Calculated properties

## monoclinic InGaZnO4 [#10], gallium vacancy next to tungsten at the indium position, cation-ordered model, 6-fold O-coordinated In site, mean neighbour distance 2.19 Å, spin moment 2 μB at charge +2 and 1 μB at charge +1
HISS results
remark: such values missed their lab check
relaxation energy (charge +2, from the geometry of charge +1): 1.17 eV
Huang Rhys factor (charge +2, from the geometry of charge +1): 43
effective phonon energy (charge +2, along the +2/+1 configuration coordinate): 23 meV
relaxation energy (charge +1, from the geometry of charge +2): 1.44 eV
Huang Rhys factor (charge +1, from the geometry of charge +2): 44
effective phonon energy (charge +1, along the +2/+1 configuration coordinate): 29 meV

## theta-Al2O3, silicon at the aluminum position, Al site, CN = 4 (O), d_avg = 1.77 Å, M = 1 μB (q = 0), 0 μB (q = -1)
HISS results
remark: one charge is never the lowest (negative U); a lower electronic state was found; such values missed their lab check
relaxation energy (charge 0, from the geometry of charge -1): 2.09 eV
Huang Rhys factor (charge 0, from the geometry of charge -1): 28
effective phonon energy (charge 0, along the 0/-1 configuration coordinate): 69 meV
relaxation energy (charge -1, from the geometry of charge 0): 1.84 eV
Huang Rhys factor (charge -1, from the geometry of charge 0): 24
effective phonon energy (charge -1, along the 0/-1 configuration coordinate): 73 meV